Formula  Theory  Remark  Binding energy to the surface (negative if bound) [eV]  Formation energy referenced to gas-phase H2O and H2 [eV]
H2O2 adsorbed on Cu(111)  optB88-vdW//rev-vdW-DF2  the same calculation in rev-vdW-DF2 missed its lab check  -0.42  2.98